Compound	Space group	Case	experiment	Theory	Remark	Result
manganese gallium aluminum oxide (MnGa<sub>2</sub>AlO<sub>6</sub>)	#2	-	-	HSE06	-	largest atomic magnetic moment 3.29 μB; net magnetization 0.00 T; energy change from FM to the most stable non-FM ordering -14 meV per magnetic atom
LiSiB6	R-3m	(0001) surface	-	r²SCAN	-	surface energy 2.29 J m⁻²
Eu2Mo3O12	C2/c	-	-	r²SCAN	the magnetic order is undecided	net magnetization 0.71 μB per atom
CaNiSi	P21/c	(100) surface, slab: large	-	r²SCAN	-	r²SCAN ΔE<sub>ads</sub>(H) -0.50 eV; r²SCAN ΔE<sub>ads</sub>(N) -0.52 eV; r2SCAN adsorption energy of H relative to that of N 0.02 eV
B3 F1 N2 O1	#9	-	-	r2SCAN+rVV10	-	shear modulus 31 GPa; Young's modulus 78 GPa
intermetallic NaPt<sub>3</sub>Cu<sub>22</sub>	#129	-	-	r²SCAN	-	formation energy -0.04 eV per atom
rock-salt ThN	Fm-3m	-	bulk modulus 175 GPa (298 K)	GGA-PBEsol	-	B<sub>0</sub> 193 GPa
C2 Hf3 N3 Ti3	#11	(131) face	-	r²SCAN	-	work function 3.12 eV
titanium platinum aluminum germanide (Ti<sub>4</sub>Pt<sub>4</sub>AlGe<sub>3</sub>)	#215	-	-	r²SCAN	with most of the surface rearranged	average surface energy of the equilibrium crystal shape 1.79 J m⁻²; largest {hkl} Wulff area fraction 51 %; degree of flatness of the equilibrium particle shape 1; crystal elongation from the Wulff construction 1; ECS sphericity 0.96; nanoparticle formation energy (size 5 nm) -0.696 eV per atom
sodium thallium vanadium oxide (Na<sub>2</sub>TlVO<sub>4</sub>)	#121	-	-	r²SCAN	-	formation energy -2.11 eV per atom
copper indium oxide (CuIn<sub>15</sub>O<sub>24</sub>)	#148	-	-	r²SCAN	-	B<sub>0</sub> 168 GPa
Mn35 O40 Sb2	#2	-	-	r2SCAN+U	-	density 5.30 g/cm^3; energy above the convex hull of competing phases 21 meV/atom